Relaxed structures from a DFT study of AlH3(N(CH3)3) adsorbed on Al/Sc-terminated Al3Sc(111) precovered with 3.0 (Cp) per nm²

They can include metastable forms and reference structures, such as a clean host or a free molecule. Learned potentials proposed many of the starting structures, and made any amorphous part.

A slab (Al84C30H30Sc28), relaxed in rev-vdW-DF2 with the first 56 atoms held:
172
Lattice="15.3199 0 0 -7.66 13.2674 0 0 0 30" pbc="T T F"
Sc 0 0 6
Al 7.66 0 6
Al 2.736 0.948 6
Al 10.396 0.948 6
Sc 5.471 1.895 6
Al 13.131 1.895 6
Al 0.547 2.843 6
Al 8.207 2.843 6
Al 3.283 3.791 6
Sc 10.943 3.791 6
Al -1.641 4.738 6
Al 6.019 4.738 6
Sc 1.094 5.686 6
Al 8.754 5.686 6
Al -3.83 6.634 6
Al 3.83 6.634 6
Al -1.094 7.581 6
Sc 6.566 7.581 6
Al 1.641 8.529 6
Al 9.301 8.529 6
Sc -3.283 9.477 6
Al 4.377 9.477 6
Al -0.547 10.424 6
Al 7.113 10.424 6
Al -5.471 11.372 6
Sc 2.189 11.372 6
Al -2.736 12.32 6
Al 4.924 12.32 6
Al 6.019 0.316 8.364
Al 13.678 0.316 8.364
Al 1.094 1.264 8.364
Sc 8.754 1.264 8.364
Al 3.83 2.211 8.364
Al 11.49 2.211 8.364
Sc -1.094 3.159 8.364
Al 6.566 3.159 8.364
Al 1.641 4.107 8.364
Al 9.301 4.107 8.364
Sc 4.377 5.054 8.364
Al 12.037 5.054 8.364
Al -0.547 6.002 8.364
Al 7.113 6.002 8.364
Al 2.189 6.95 8.364
Sc 9.848 6.95 8.364
Al -2.736 7.897 8.364
Al 4.924 7.897 8.364
Sc 0 8.845 8.364
Al 7.66 8.845 8.364
Al -4.924 9.793 8.364
Al 2.736 9.793 8.364
Al -2.189 10.74 8.364
Sc 5.471 10.74 8.364
Al 0.547 11.688 8.364
Al 8.207 11.688 8.364
Sc -4.377 12.636 8.364
Al 3.283 12.636 8.364
Sc 12.043 0.611 10.696
Sc 2.16 2.536 10.716
Sc 7.651 4.426 10.689
Sc -2.179 6.336 10.686
Sc 3.284 8.221 10.718
Sc 8.772 10.097 10.722
Al 3.868 11.052 10.742
Sc -1.072 12.031 10.725
Al 1.655 13.006 10.749
Al 4.389 0.649 10.798
Al -0.579 1.559 10.806
Al 7.134 1.606 10.848
Al 9.889 2.541 10.807
Al 4.93 3.45 10.787
Al 12.554 3.473 10.776
Al -0.024 4.448 10.817
Al 10.402 5.348 10.841
Al 2.714 5.368 10.787
Al 5.479 6.338 10.803
Al 8.206 7.242 10.839
Al 0.557 7.261 10.814
Al 6.03 9.143 10.804
Al -1.658 9.188 10.805
Al 1.06 10.075 10.77
Al -3.81 11.041 10.791
Al 6.578 12.011 10.811
Al -6.034 12.968 10.799
Al -4.364 8.193 10.862
Al 0.409 2.845 13.027
Al 5.96 4.748 13.013
Al 3.791 6.557 13.031
Al -1.076 7.668 13.031
Al -5.422 11.442 13.029
Sc 2.2 11.39 13.042
Al -2.792 12.339 13.043
Al 7.81 0.02 13.113
Al 2.783 0.926 13.077
Al 13.023 2.006 13.123
Al 8.416 2.904 13.104
Al 3.34 3.81 13.079
Al -1.812 4.684 13.075
Al 9.287 8.431 13.103
Al 4.347 9.571 13.12
Al 7.05 10.423 13.056
Al 4.88 12.278 13.124
Al 8.836 5.64 13.197
Al 11.451 6.535 13.163
Al 1.619 8.596 13.183
Al -0.483 10.434 13.18
Al 10.433 0.989 13.294
Sc 15.307 0.004 13.584
Sc 5.548 1.884 13.589
Sc 1.049 5.664 13.557
Sc 6.498 7.587 13.616
Sc -3.305 9.493 13.636
Sc 10.954 3.825 14.408
H 7.993 1.157 15.642
H -1.395 5.861 15.648
C 6.953 1.475 15.663
C 6.484 2.816 15.736
H -0.142 3.507 15.676
C 0.346 4.474 15.673
C -0.318 5.73 15.666
H 4.911 5.711 15.745
C 5.534 6.6 15.746
C 5.079 7.947 15.701
H 4.045 8.289 15.682
C 5.833 0.612 15.775
C 14.542 0.884 15.831
C 0.642 0.971 15.827
H 7.106 3.707 15.756
C 1.736 4.713 15.814
C 0.666 6.746 15.819
C -4.033 8.5 15.849
C 6.209 8.793 15.845
C -4.557 9.819 15.814
H -5.607 10.091 15.849
C 7.724 12.017 15.788
H -1.764 12.797 15.833
C 6.523 12.781 15.805
C -6.503 12.917 15.811
C 4.671 1.416 15.931
H 13.843 1.709 15.907
H 1.236 1.876 15.924
C 5.077 2.773 15.912
H 2.496 3.946 15.928
C 1.933 6.116 15.902
C 6.943 6.622 15.897
H 10.704 7.584 15.895
H 0.48 7.812 15.926
C -2.618 8.596 15.899
H 6.152 9.873 15.936
C -2.266 9.973 15.903
C -3.466 10.726 15.854
H 7.8 10.938 15.861
H -3.546 11.805 15.922
H 5.511 12.388 15.884
H -5.458 12.639 15.888
H 7.579 5.751 16.007
H -1.923 7.771 16.013
C 7.363 7.979 15.962
H -1.259 10.37 16.014
H 3.66 1.06 16.109
H 4.44 3.634 16.082
H 2.875 6.614 16.099
H 8.377 8.318 16.151
H 11.403 1.585 16.599
C 11.221 2.658 16.585
C 9.949 3.285 16.617
H -2.037 3.542 16.596
C 12.207 3.678 16.564
C 10.153 4.69 16.614
C 11.547 4.931 16.582
H -3.297 5.906 16.631
H 8.991 2.782 16.687
H 9.385 5.454 16.685
